Simulation summary

a-InGaZnO (In:Ga:Zn = 4:1:1), O atom (neighbours In at 2.06 Å (which has 4 O), Ga at 2.14 Å (5 O), In at 2.19 Å (5 O), Zn at 2.28 Å (5 O); 2.59 Å from the defect) at an O vacancy (charge +2; the missing O was bonded to 3 In and 1 Ga; nearest metals In at 2.2 Å, In at 2.4 Å, Ga at 2.6 Å, In at 2.8 Å and In at 3.8 Å)
functional: LAK on r2SCAN geometries
remark: such values missed their lab check; a learned potential made the glass; the sign means little, as η is near 1
¹⁷O QCC (C_Q): 3.66 MHz
quadrupolar asymmetry parameter η_Q: 0.97